Calculated properties

monoclinic In2N4SnZn [#6] / PBEsol / lowest optical phonon at the zone centre (negative if imaginary) 80.47 cm⁻¹
monoclinic HgMg2Se4Sn [#12] / PET-OMat-S+D3(BJ) (machine-learned potential) / lowest optical phonon at the zone centre (negative if imaginary) 43.67 cm⁻¹
rhombohedral CsIF6 (cesium hexafluoroiodate(V)) [#148] / PET-MAD-S 1.6 (machine-learned potential) / lowest optical phonon at the zone centre (negative if imaginary) -26.35 cm⁻¹
tetragonal BaLaMn2S5 [#123] / MACE-MPA-0 (machine-learned potential) / lowest optical phonon at the zone centre (negative if imaginary) -32.74 cm⁻¹
cubic lanthanum titanium trioxide [#221] / r2SCAN / lowest optical phonon at the zone centre (negative if imaginary) 73.87 cm⁻¹
Sr2YScCu4Zn4 [C2/m] / PBEsol / lowest optical phonon at the zone centre (negative if imaginary) 58.94 cm⁻¹
tetragonal Mn4NiTa5 [#123] / PET-OMat-S (machine-learned potential) / lowest optical phonon at the zone centre (negative if imaginary) 46.83 cm⁻¹
AgCd2SbSe4 [Cm] / PET-OMat-S (machine-learned potential) / lowest optical phonon at the zone centre (negative if imaginary) 24.51 cm⁻¹